Simulation summary

crystal, space group, case, theory, shortest boron-molybdenum distance [angstrom]
MoN, Pnma, "B_i, another low-energy site, B takes the site of one N and kicks it out, B with 6 Mo neighbors and 0.07 Å from the nearest ideal N site, host N off-lattice", r2SCAN meta-GGA, 2.15